First-principles data

With rev-vdW-DF2, we obtain for SiH3OCH3 adsorbed on Si-terminated ZrSi2(021) (c < a < b) an intra-adsorbate O–Si bond length of 1.87 Å and a r_max(Si–H), adsorbate-internal bonds of 1.65 Å.